Calculated properties

| Formula | System | Method | Remark | Δ_rE for separately adsorbed species [eV] |
|---|---|---|---|---|
| surface reaction MoCl4(ads) + Zn(ads) → MoCl3(ads) + ZnCl(ads) on Mo(110) | - | optB88-vdW//rev-vdW-DF2 | this method puts whole depositions too far uphill | 0.82 |
| reaction Ru(tmm)(CO)2* → Ru(tmm)(CO)* + CO* on Ru(10-11) | tmm: trimethylenemethane | rev-vdW-DF2 | this method puts whole depositions too far uphill | -0.38 |